DFT results

orthorhombic Al5Ga4Zn (Pmmm); r²SCAN; ε_2^inter(3 eV): 5.2; ε_2^inter(5 eV): 0.98
NiV2Se4 (C2/m); r²SCAN; ε_2^inter(0.5 eV): 11; ε_2^inter(0.75 eV): 11; ε_2^inter(1 eV): 16; ε_2^inter(1.25 eV): 16; ε_2^inter(1.5 eV): 16; ε_2^inter(2 eV): 11
cubic Y4Sb3Te (Pm-3m); r²SCAN+rVV10; ε_2^inter(3 eV): 11; ε_2^inter(5 eV): 9.7
tetragonal AlGa3Pd4Y2 (P-4m2); r²SCAN; ε_2^inter(3 eV): 7.4; ε_2^inter(5 eV): 6.5
tetragonal AuMg3Ba4 (P4/mmm); r²SCAN; ε_2^inter(3 eV): 6.3; ε_2^inter(5 eV): 2.5
tetragonal Ga5Ag (P4/mmm); r²SCAN; ε_2^inter(3 eV): 5.8; ε_2^inter(5 eV): 1.6
orthorhombic IrSmGe2 (Immm); r²SCAN; ε_2^inter(3 eV): 14; ε_2^inter(5 eV): 11
tetragonal Pd5Sc4Y (P4/mmm); r²SCAN; ε_2^inter(0.5 eV): 73; ε_2^inter(0.75 eV): 21; ε_2^inter(1 eV): 16; ε_2^inter(1.25 eV): 17; ε_2^inter(1.5 eV): 10; ε_2^inter(2 eV): 5.6
Ba2PtAu6Zn (C2/m); r²SCAN; ε_2^inter(3 eV): 9.4; ε_2^inter(5 eV): 5.2
orthorhombic Au2Ca (Imma); r²SCAN; ε_2^inter(0.5 eV): 56; ε_2^inter(0.75 eV): 20; ε_2^inter(1 eV): 8.1; ε_2^inter(1.25 eV): 7.5; ε_2^inter(1.5 eV): 9.0; ε_2^inter(2 eV): 12
Nb3VMn2 (P4/mmm); r²SCAN; ε_2^inter(3 eV): 26; ε_2^inter(5 eV): 16
rhombohedral Sn2Pt7Ba3 (R-3m); r²SCAN; ε_2^inter(0.5 eV): 54; ε_2^inter(0.75 eV): 47; ε_2^inter(1 eV): 40; ε_2^inter(1.25 eV): 33; ε_2^inter(1.5 eV): 26; ε_2^inter(2 eV): 16
LaAg3 (P63/mmc); r²SCAN; ε_2^inter(0.5 eV): 21; ε_2^inter(0.75 eV): 42; ε_2^inter(1 eV): 55; ε_2^inter(1.25 eV): 39; ε_2^inter(1.5 eV): 27; ε_2^inter(2 eV): 10
rhombohedral Pt8MgY3 (R3m); r²SCAN; ε_2^inter(0.5 eV): 76; ε_2^inter(0.75 eV): 60; ε_2^inter(1 eV): 43; ε_2^inter(1.25 eV): 21; ε_2^inter(1.5 eV): 19; ε_2^inter(2 eV): 25
Li6CdPb (R-3m); r²SCAN; ε_2^inter(3 eV): 11; ε_2^inter(5 eV): 3.7
Ag2InGa2 (P63/mmc); r²SCAN; ε_2^inter(0.5 eV): 68; ε_2^inter(0.75 eV): 33; ε_2^inter(1 eV): 31; ε_2^inter(1.25 eV): 40; ε_2^inter(1.5 eV): 45; ε_2^inter(2 eV): 30
Ca2Pt5P2 (P4/mmm); r²SCAN; ε_2^inter(0.5 eV): 30; ε_2^inter(0.75 eV): 43; ε_2^inter(1 eV): 42; ε_2^inter(1.25 eV): 36; ε_2^inter(1.5 eV): 39; ε_2^inter(2 eV): 29
SrAl3Si (I4mm); r²SCAN; ε_2^inter(0.5 eV): 31; ε_2^inter(0.75 eV): 21; ε_2^inter(1 eV): 18; ε_2^inter(1.25 eV): 19; ε_2^inter(1.5 eV): 18; ε_2^inter(2 eV): 25
hexagonal Rh6SrSi4 (P-6m2); r²SCAN; ε_2^inter(3 eV): 13; ε_2^inter(5 eV): 7.9
LaIrZn2Al (Imm2); r²SCAN; ε_2^inter(3 eV): 11; ε_2^inter(5 eV): 6.2
Li2PdH2 (I4/mmm); r²SCAN; ε_2^inter(0.5 eV): 5.6; ε_2^inter(0.75 eV): 23; ε_2^inter(1 eV): 26; ε_2^inter(1.25 eV): 32; ε_2^inter(1.5 eV): 12; ε_2^inter(2 eV): 2.8
orthorhombic ZrSc3 (Imm2); r²SCAN; ε_2^inter(0.5 eV): 58; ε_2^inter(0.75 eV): 35; ε_2^inter(1 eV): 28; ε_2^inter(1.25 eV): 23; ε_2^inter(1.5 eV): 21; ε_2^inter(2 eV): 24
cubic Ga12CuY4 (Im-3m); r²SCAN; ε_2^inter(0.5 eV): 104; ε_2^inter(0.75 eV): 66; ε_2^inter(1 eV): 66; ε_2^inter(1.25 eV): 50; ε_2^inter(1.5 eV): 41; ε_2^inter(2 eV): 33
tetragonal Sn4MoTi (I4/mcm); r²SCAN; ε_2^inter(3 eV): 20; ε_2^inter(5 eV): 13